[PBEsol] trigonal ZrTi3N2S2 [P3m1, #156]: density of states within about 0.2 eV of the Fermi energy = 0.420 states/eV per atom, GH = 125.0 GPa, VRH Young's modulus = 309.3 GPa, elastic stiffness c11 = 333.9 GPa, elastic stiffness c12 = 102.2 GPa, elastic stiffness c13 = 136.2 GPa
[rSCAN] cubic ScAgPb [F-43m, #216]: density of states within about 0.2 eV of the Fermi energy = 0.140 states/eV per atom